First-principles data

crystal; symmetry; functional; result
Tl2Rb2Te2S; C2/m, No. 12; r2SCAN+rVV10; "interband ε2 (3 eV) 5.8; interband ε2 (5 eV) 8.0"
Sc3HfTi2N6; C2/m; r2SCAN meta-GGA; "interband ε2 (3 eV) 3.0; interband ε2 (5 eV) 5.9"
PdRh3Fe2; P4/mmm, No. 123; r2SCAN meta-GGA; "interband ε2 (0.5 eV) 55; interband ε2 (0.75 eV) 54; interband ε2 (1 eV) 42; interband ε2 (1.25 eV) 38; interband ε2 (1.5 eV) 37; interband ε2 (2 eV) 29"
Fe3MnTi2; P63/mmc, No. 194; r2SCAN meta-GGA; "interband ε2 (0.5 eV) 61; interband ε2 (0.75 eV) 62; interband ε2 (1 eV) 40; interband ε2 (1.25 eV) 38; interband ε2 (1.5 eV) 36; interband ε2 (2 eV) 32"